r²SCAN run on Ag5PS4Br2 [Amm2] finished: mean atoms-in-molecules (AIM) charge on Ag = 0.48 e, mean atoms-in-molecules (AIM) charge on P = 1.38 e, mean atoms-in-molecules (AIM) charge on S = -0.68 e, mean atoms-in-molecules (AIM) charge on Br = -0.53 e
r²SCAN+U run on Co5Ba5O13Cl [C2/m] finished: mean atoms-in-molecules (AIM) charge on Ba = 1.60 e, mean atoms-in-molecules (AIM) charge on Co = 1.58 e, mean atoms-in-molecules (AIM) charge on Cl = -0.80 e, mean atoms-in-molecules (AIM) charge on O = -1.16 e
r²SCAN run on Al5CuIrLa [Imm2] finished: mean atoms-in-molecules (AIM) charge on La = 1.49 e, mean atoms-in-molecules (AIM) charge on Ir = -4.69 e, mean atoms-in-molecules (AIM) charge on Cu = -2.80 e, mean atoms-in-molecules (AIM) charge on Al = 1.20 e
r²SCAN run on IrRu3O8 [Immm] finished: mean atoms-in-molecules (AIM) charge on Ru = 1.86 e, mean atoms-in-molecules (AIM) charge on Ir = 1.90 e, mean atoms-in-molecules (AIM) charge on O = -0.94 e